Calculated properties

DFT-HSE06 predicts that Ta5Nb3Co8 intermetallic (space group Cm) (remark: doubtful: it includes the strain energy of another functional's geometry) has a ΔH_mix relative to TaCo (Cmcm) and NbCo (Cmcm) of -0.443 meV atom⁻¹.